Computed values

HISS gives ZrVS3Se [Pm] (+1.5% uniaxial strain along [010]) (remark: doubtful: the cells may be in different spin or electronic states, so their differences needn't come from the stated change) a net magnetization of 0.2 μB per atom.